Calculated properties

MgSnAs<sub>2</sub> (R3m), (11-20) face, 4.3 Å film / BLYP / electron affinity: 3.9 eV
As<sub>2</sub>Se<sub>3</sub> (R-3m), 2D sheet, 2 layers / hybrid DFT (HSE06) / electron affinity: 4.5 eV
galena (PbS) (Fm-3m), (110) face, 12.5 Å film / r²SCAN+rVV10 / electron affinity: 3.3 eV [experiment: PbS (Fm-3m): electron affinity 4.6 eV (300 K)]
InBP<sub>2</sub> (P3m1), (11-20) face, 3.7 Å film / DFT-PBE / electron affinity: 4.4 eV
gamma-CuBr, (110) face, 7.9 Å film / RPBE / electron affinity: 3.7 eV
SrCa<sub>2</sub>F<sub>6</sub>, (110) thin film, about 10 Å thick ({111} on the underlying cubic axes), with Cl for the outermost F / DFT-PBE / electron affinity: 3.0 eV
CaLiAs (P-62m), (10-10) surface, 18.6 Å film / HSE06@PBE / electron affinity: 1.9 eV
PbF<sub>2</sub> (P4<sub>1</sub>2<sub>1</sub>2), (001) face, 10.0 Å film / optB86b-vdW / electron affinity: 2.5 eV
SnGe (P2<sub>1</sub>/m), (010) face, 6.6 Å film, hydrogen-capped / DFT (LDA) / electron affinity: 3.9 eV
Al<sub>4</sub>P<sub>3</sub>As (R3m), (11-20) face, 7.9 Å film / DFT-PBE / electron affinity: 4.3 eV
LiNbO3-type MgSiO<sub>3</sub>, (11-20) face, 9.7 Å film / PBEsol+D3(BJ) / electron affinity: 2.9 eV
W<sub>4</sub>MoS<sub>10</sub> (Cm), 2D sheet, 1 layer / PBE+D3(BJ) / electron affinity: 3.9 eV
InGaN<sub>2</sub>, (11-20) thin film, about 8 Å thick (on the ordered crystal's own axes) / PBE0@PBE / electron affinity: 4.1 eV
tetragonal AgGaS<sub>2</sub>, (110) face, 8.0 Å film / DFT (LDA) / electron affinity: 4.5 eV
HCdOCl (P6<sub>3</sub>mc), (11-20) face, 5.5 Å film / DFT-PBEsol / electron affinity: 4.5 eV
WSTe (P6<sub>3</sub>mc), 2D sheet, 1 layer / WC (remark: doubtful) / electron affinity: 3.1 eV